Computed values

## Sc₃MnNi₂ [P4/mmm]
r2SCAN meta-GGA results
d ln μ/d ln V of the magnetic moment μ: 0.89
hydrostatic bulk modulus: 87.9 GPa

## ScZr₅ [Amm2]
r2SCAN meta-GGA results
V/N: 23.6 Å3/atom

## Sc₆Pd₅Sb [Cmmm]
r2SCAN meta-GGA results
bare intraband plasma frequency ħω_p: 3.56 eV
minimum unscreened ħω_p over polarizations: 3.08 eV
lowest plasmon frequency: 12.61 eV
plasmonic quality factor −ε1/ε2 at 633 nm: 0.31
solar energy absorption of an opaque layer: 43 %
VLT (10 nm film): 51 %

## Bi₂CoSbO₈ [Cmmm]
HSE06 hybrid DFT results
calculated band gap: 0.00 eV